Q: What does DFT-PBEsol give for the band of the symmetric Si-Cl stretch of Cl bonded to Si (mixed with the motion of the slab's own bonds; Si-Si stretch of Si bonded to three Cl and Si; one mode per cell) at the reacting site after the step SiHCl3(g) → SiCl3* + H* (at the two atoms of one dimer (bare Si and bare Si)) on clean Si(001)-(2×1) surface (lateral cell size 2.4 nm²) (remark: not checked against measurements; the product may have lower forms; less sure, as it couples to atoms that were held; rough, from few k-points)?
A: The infrared intensity (per cell, summed over both in-plane directions) is 12 km/mol.

Q: What does DFT-PBEsol give for the band of the Si-O stretch of OH bonded to Si (mixed with the motion of the slab's own bonds; the higher in wavenumber of 2 such; one mode per cell) at the reacting site after the step O-H* + SiMe2(NMe2)2 → O-SiMe2(NMe2)* + HNMe2 on hydroxylated (101) face of α-cristobalite SiO2 with 4.9 OH nm⁻² present as single silanols (lateral cell size 1.6 nm²) (remark: not checked against measurements; the product may have lower forms)?
A: The infrared intensity (per cell, field normal to the surface) is 43 km/mol.